| crystal | system | functional | remark | result |
|---|---|---|---|---|
| Σ51 (117)[1-10] symmetric tilt grain boundary in rock-salt TiC | - | PBEsol + Landauer transport | the same calculation in r2SCAN missed its lab check on pure metals' clean boundaries | Sharvin-corrected specific resistance 12.6 fΩ m²; mean electron reflection probability 79.6 %; area-normalised Landauer conductance, G/A 0.06299 ×10¹⁵ S/m² |
| the CsCl-type RhAl(110) / CsCl-type IrAl(110) junction | listed from the bottom up, strained by up to 0.3%, close-packed rows parallel | PBEsol+SOC + Landauer transport | the same calculation in r2SCAN missed its lab check on sharp joins of pure metals; an idealized interface | Sharvin-corrected specific resistance 1.78 fΩ m²; average reflection probability for electrons incident from the lower RhAl 47.1 %; mean R for electrons entering the interface from the upper IrAl 30.3 %; area-normalised Landauer conductance, G/A 0.2177 ×10¹⁵ S/m² |
| fcc Ag Σ17[001](410) symmetric tilt GB | - | r²SCAN + Landauer transport | this method missed its lab check | Sharvin-corrected specific resistance 0.125 fΩ m²; mean electron reflection probability 9.86 %; area-normalised Landauer conductance, G/A 0.7865 ×10¹⁵ S/m² |
| the fcc Cu(111) / 7 atomic planes of hcp Ti(0001) / fcc Cu(111) junction | listed from the bottom up, matched at 4:3:4 surface cells, strained by up to 0.4%, each crystal's close-packed rows turned from the last one's by 30° then 30°, the two leads twinned | PBEsol + Landauer transport | the same calculation in r2SCAN missed its lab check on sharp joins of pure metals; an idealized interface | Sharvin-corrected specific resistance 6.23 fΩ m²; mean electron reflection probability 87.4 %; area-normalised Landauer conductance, G/A 0.1402 ×10¹⁵ S/m² |
| Σ17 (223)[1-10] symmetric tilt grain boundary in rock-salt ZrN | - | PBEsol + Landauer transport | the same calculation in r2SCAN missed its lab check on pure metals' clean boundaries | Sharvin-corrected specific resistance 2.61 fΩ m²; mean electron reflection probability 75.1 %; area-normalised Landauer conductance, G/A 0.2883 ×10¹⁵ S/m² |
| asymmetric 51.7° grain boundary (6 -8 5)/(2 0 -1) (Σ25) in fluorite NiSi2 | - | LAK + Landauer transport | the same calculation in r2SCAN missed its lab check on pure metals' clean boundaries | Sharvin-corrected specific resistance 3.44 fΩ m²; ⟨R⟩ for electrons impinging from the (6 -8 5) grain 65.7 %; ⟨R⟩ for electrons impinging from the (2 0 -1) grain 63.6 %; area-normalised Landauer conductance, G/A 0.1876 ×10¹⁵ S/m² |
| asymmetric 29° grain boundary (3 -1 0)/(-1 1 0) in δ-Ni2Si | - | PBEsol + Landauer transport | the same calculation in r2SCAN missed its lab check on pure metals' clean boundaries; may depend on the cell's size; a form of nearly equal energy has another resistance; may not be converged | Sharvin-corrected specific resistance 2.24 fΩ m²; ⟨R⟩ for electrons impinging from the (3 -1 0) grain 59.3 %; ⟨R⟩ for electrons impinging from the (-1 1 0) grain 61.0 %; area-normalised Landauer conductance, G/A 0.2687 ×10¹⁵ S/m² |
| the Σ9 (11 11 -1)/(-1-11)[1-10] asymmetric tilt grain boundary in fcc Cu | - | r²SCAN + Landauer transport | this method missed its lab check | Sharvin-corrected specific resistance 0.234 fΩ m²; ⟨R⟩ for electrons impinging from the (11 11 -1) grain 23.0 %; ⟨R⟩ for electrons impinging from the (-1-11) grain 19.2 %; area-normalised Landauer conductance, G/A 0.9020 ×10¹⁵ S/m² |